First-principles data

r²SCAN run on TaNb3P4 (space group Pm, monoclinic), neutral Ta-site vacancy (V(Ta)), 32-atom simulation cell, with respect to the elemental phases (remark: doubtful: it includes the strain energy of another functional's geometry) finished: formation energy = 2.2 eV
r²SCAN run on SnSi5N8 (space group Pm, monoclinic), O-for-N substitution (O(N)) (site 6 of 8), 1 of 16 replaced finished: net spin magnetic moment per cell = 1 Bohr magnetons, largest local magnetic moment (spin contribution) = 0.195 Bohr magnetons